DFT results

optB88-vdW//r²SCAN+rVV10 predicts that the reaction AlMe2(OiPr) → AlMe(OiPr)* + Me* (AlMe2(OiPr) = isopropoxodimethylaluminium) at a full inhibitor layer of butanethiol (bound by BuSH → C4H9S* + ½ H2; 6.1 per nm²) on bare W(110) (1.48 nm² cell) (remark: not checked against measurements; a higher saddle may lie on the way; from a constrained structure, not a true saddle; the inhibitors move aside, over an unknown barrier) has a ΔE_TS (vs. separated reactants) of 3.23 eV, an activation barrier from the adsorbed state of 3.74 eV and an inhibitor-induced shift in transition-state energy (inhibited minus uninhibited surface, each at its best site) of 5.76 eV.